Computed values

GeO₂ (amorphous), one triplet O2 molecule
functional: r2SCAN+rVV10
remark: not checked against measurements; a learned potential made the glass; the search can miss sites where the gas takes an electron or reacts
median lowest-site insertion energy E_ins (5 cells, free-gas reference, negative = bound): -0.30 eV
incorporation energy with zero-point correction at the most stable site (from the free gas, negative if exothermic, median over 5 cells): -0.27 eV

porous OSG low-k dielectric (SiCOH) with Si:CH3 = 3:2 (represented by Si₂₇C₁₈O₄₅H₅₄), one NO molecule
functional: r2SCAN on r2SCAN+rVV10 geometries
remark: not checked against measurements; the glass is a bond-switching model; the search can miss sites where the gas takes an electron or reacts
median lowest-site insertion energy E_ins (5 cells, free-gas reference, negative = bound): -0.09 eV

InGaZnO₄ (amorphous), one Kr atom
functional: PBE0-D3(BJ) on r2SCAN+rVV10 geometries
remark: not checked against measurements; a learned potential made the glass; in some cells the energy may include a settling of the glass
median lowest-site insertion energy E_ins (5 cells, free-gas reference, negative = bound): 1.74 eV

Zr₂Al₂O₇ (amorphous), one Kr atom
functional: PBE0-D3(BJ) on r2SCAN+rVV10 geometries
remark: not checked against measurements; a learned potential made the glass
median lowest-site insertion energy E_ins (5 cells, free-gas reference, negative = bound): 1.86 eV

GeS₂ (amorphous), one Ne atom
functional: PBE0-D3(BJ) on r2SCAN+rVV10 geometries
remark: not checked against measurements; a learned potential made the glass; in some cells a lower site may be missing
median lowest-site insertion energy E_ins (5 cells, free-gas reference, negative = bound): -0.06 eV